Calculated properties

- ZrCl4 on the clean, siloxane-closed (0001) surface of α-quartz SiO2, coverage 0.70 per nm², intact: rev-vdW-DF2//r2SCAN+rVV10 (remark: not checked against measurements) adsorption energy, defined as E(adsorbate/surface) − E(surface) − E(free adsorbate) -0.34 eV
- EtSH adsorbed on Si(100)-(2×1), with one F on each dimer atom, coverage 0.85 per nm², intact: RPBE-D3//r2SCAN+rVV10 (remark: not checked against measurements) adsorption energy, defined as E(adsorbate/surface) − E(surface) − E(free adsorbate) -0.34 eV
- BuPO3H2 adsorbed on amorphous Si2N2O with 1.7 NH2, 3.4 OH and 3.4 NH per nm², coverage 0.85 per nm², intact: r2SCAN+rVV10 (remark: not checked against measurements; one small patch, and a learned potential made the glass; the surface is metastable, as it has a lower form) adsorption energy, defined as E(adsorbate/surface) − E(surface) − E(free adsorbate) -1.61 eV
- CH3 adsorbed on Al-terminated θ-CuAl2(001) precovered with 2.2 acac per nm², 1.83 nm² cell, acac: acetylacetonate: rev-vdW-DF2 (remark: this method missed its lab check on clean surfaces; the surface itself rearranges; the layer rearranges into a higher form than its reference, and a lower one may exist; the layer has a lower arrangement that the search missed) energy of adsorption (negative = exothermic) -2.18 eV
- CHF3 adsorbed on hydroxylated wurtzite ZnO(10-10), with 3.0 terminal OH, 3.0 bridging OH and 3.0 H2O per nm², coverage 0.75 per nm², intact: RPBE-D3//r2SCAN+rVV10 (remark: not checked against measurements) adsorption energy, defined as E(adsorbate/surface) − E(surface) − E(free adsorbate) -0.24 eV
- MgCp2 adsorbed on hydroxylated anatase TiO2(001), with 4.7 terminal OH per nm², coverage 0.78 per nm², intact: HSE06-D3//r2SCAN+rVV10 (remark: not checked against measurements; partly dissociated, with a bond stretched by over 18%; the real surface's reconstruction is left out) adsorption energy, defined as E(adsorbate/surface) − E(surface) − E(free adsorbate) -0.82 eV
- BCl3 adsorbed on the clean, buckled-dimer Ge(100)-p(2×2) surface, coverage 0.78 per nm², intact: HSE06-D3//r2SCAN+rVV10 (remark: the same calculation in r2SCAN+rVV10 missed its lab check; partly dissociated, with a bond stretched by over 18%; at best metastable, as a reacted form is lower in r2SCAN+rVV10) adsorption energy, defined as E(adsorbate/surface) − E(surface) − E(free adsorbate) -1.07 eV
- SiCl2 adsorbed at the (011) face of PtSi with Si termination (axis convention b < a < c): rev-vdW-DF2 (remark: this method missed its lab check) energy of adsorption (negative = exothermic) -2.11 eV, ΔE_f (vs. HCl(g), SiH4(g), H2(g)) -2.31 eV
- cyclo[C(CH(CH3)2)CH2CH2C(CH3)CHCH] adsorbate on the (10-11) surface of ruthenium: rev-vdW-DF2 (remark: this method missed its lab check; some starts fell apart, so it may be short-lived) energy of adsorption (negative = exothermic) -2.93 eV, formation energy ΔE_f with respect to gaseous CH4 and H2 5.74 eV
- CH3CH2NHCH3 on Ni-terminated δ-Ni2Si(100), axes b < a < c: RPBE//rev-vdW-DF2 (remark: the same calculation in rev-vdW-DF2 missed its lab check) energy of adsorption (negative = exothermic) -0.62 eV, ΔE_f (vs. CH4(g), NH3(g), H2(g)) 2.28 eV
- SiMe2(NMe2)2 adsorbed on a free monolayer of MoS2, coverage 0.72 per nm², intact: ωB97M-V//r2SCAN+rVV10 (remark: not checked against measurements) adsorption energy, defined as E(adsorbate/surface) − E(surface) − E(free adsorbate) -0.67 eV
- atomic F adsorbed on fluorinated MgO(111), with 13.1 bridging F per nm², coverage 1.09 per nm²: RPBE-D3//r2SCAN+rVV10 (remark: not checked against measurements; the gap nearly closes, so it's sensitive to the cell and method; a bond of the surface opens) adsorption energy, defined as E(adsorbate/surface) − E(surface) − E(free adsorbate) -1.35 eV, E(adsorbate/surface) − E(surface) − ½E(F2) -0.37 eV